{"compound": "association complex formed by MoOCl3 and AlH(CH3)2 in the gas phase before they exchange ligands to yield MoH(O)Cl2 and Al(CH3)2Cl", "system": "doublet", "method": "PW6B95-D3(BJ)//ωB97X-D3(BJ)", "remark": "not checked against measurements", "ΔH_298 with respect to the isolated reactants [kJ/mol]": -135.9}
{"compound": "entrance-channel complex of the gas-phase Al(CH3)3 + Si(OCH3)(OSiH3)3 → Al(OSi(OSiH3)3)(CH3)2 + C2H6 reaction", "system": "singlet; second reactant: a molecular model of a methoxy group; surface modeled: silica", "method": "ωB97M-V//ωB97X-D3(BJ)", "remark": "not checked against measurements", "ΔH_298 with respect to the isolated reactants [kJ/mol]": -79.2}
{"compound": "intermediate in the gas-phase ligand-exchange reaction TiBr4 + AlCl3 → TiBr3Cl + AlBrCl2", "system": "singlet, with both the old and the new bonds", "method": "PBE0-D3(BJ)//ωB97X-D3(BJ)", "remark": "not checked against measurements", "ΔH_298 with respect to the isolated reactants [kJ/mol]": -56.6}
{"compound": "product complex of the gas-phase ligand exchange Ni(CH2CHCH2)Cp + SiH2Cl2 → NiCpCl + SiH2ClCH2CHCH2", "system": "singlet", "method": "PW6B95-D3(BJ)//ωB97X-D3(BJ)", "remark": "not checked against measurements", "ΔH_298 with respect to the isolated reactants [kJ/mol]": -18.6}